Simulation summary

With rigid-ion Morse (force field), we obtain for cubic perovskite BTO (-2.4% uniaxial strain along [111]) an energy relative to the unstrained cell of 7.329 meV/atom and a uniaxial stress, positive in tension of -7.665 GPa. With GGA-PBE, we obtain for Mg₂CdZnSe₄ (space group Pm) (-1% uniaxial strain along [100]) an energy relative to the unstrained cell of 0.519 meV/atom and a uniaxial stress, positive in tension of -0.617 GPa. Calculations on beta-Ga2Se3 (space group Cc) (-2.25% biaxial strain in the (001) plane) with GGA-PBEsol yield an energy relative to the unstrained cell of 7.371 meV/atom and a mean in-plane stress, positive in tension of -2.103 GPa. Calculations on Au2BrI (space group Amm2) (+2% biaxial strain in the (010) plane, other dimensions held) with PBE+D3(BJ) (remark: doubtful) yield an energy relative to the unstrained cell of 7.094 meV/atom. With Tersoff (force field), we obtain for Ge₃Si (space group P-4m2) (-3% biaxial strain in the (100) plane) an energy relative to the unstrained cell of 24.19 meV/atom and a mean in-plane stress, positive in tension of -6.155 GPa. With EAM (force field), we obtain for NiAl5 (space group C2/m) (+3% biaxial strain in the (001) plane) an energy relative to the unstrained cell of 12.25 meV/atom and a mean in-plane stress, positive in tension of 4.263 GPa. With MACE-MPA-0 (machine-learned potential), we obtain for omeiite (OsAs2) (space group Pnnm) (+0.5% biaxial strain in the (010) plane) an energy relative to the unstrained cell of 1.030 meV/atom and a mean in-plane stress, positive in tension of 1.905 GPa. With RPBE, we obtain for γ-copper(I) chloride (+1% uniaxial strain along [001]) an energy relative to the unstrained cell of 0.093 meV/atom and a uniaxial stress, positive in tension of 0.165 GPa. With GGA-PBE, we obtain for orthorhombic tridymite (silica) (space group C222₁) (-3% uniaxial strain along [010]) an energy relative to the unstrained cell of 2.794 meV/atom and a uniaxial stress, positive in tension of -1.783 GPa. With GGA-PBE, we obtain for Nb₂WTiO₈ (space group Pm) (-0.8% biaxial strain in the (001) plane) (remark: doubtful) an energy relative to the unstrained cell of 1.422 meV/atom. Calculations on Sc2InN3 (space group P-3m1) (+2.4% biaxial strain in the (0001) plane, other dimensions held) with PET-MAD-S 1.6 (machine-learned potential) yield an energy relative to the unstrained cell of 19.56 meV/atom and a mean in-plane stress, positive in tension of 10.57 GPa. Calculations on KLaSn2O6 (space group P4/mmm) (-1% biaxial strain in the (110) plane) with r2SCAN+rVV10 yield an energy relative to the unstrained cell of 2.862 meV/atom and a mean in-plane stress, positive in tension of -3.507 GPa. Calculations on cubic rhenium trioxide (+2% uniaxial strain along [001], other dimensions held) with MACE-MPA-0 (machine-learned potential) yield an energy relative to the unstrained cell of 9.375 meV/atom and a uniaxial stress, positive in tension of 10.68 GPa. Calculations on a 2D sheet of niobium diselenide (-1.2% biaxial strain in its plane) with SevenNet-0 (machine-learned potential) yield an energy relative to the unstrained cell of 3.158 meV/atom and a mean in-plane stress, positive in tension of -1.198 N/m. Calculations on rocksalt tin(II) telluride (space group Fm-3m) (+1.6% uniaxial strain along [110]) with PET-MAD-S 1.6 (machine-learned potential) yield an energy relative to the unstrained cell of 0.950 meV/atom and a uniaxial stress, positive in tension of 0.580 GPa. With SevenNet-0 (machine-learned potential), we obtain for VZn₃ (space group Pm-3m) (-4.5% biaxial strain in the (001) plane, other dimensions held) an energy relative to the unstrained cell of 52.70 meV/atom and a mean in-plane stress, positive in tension of -14.71 GPa.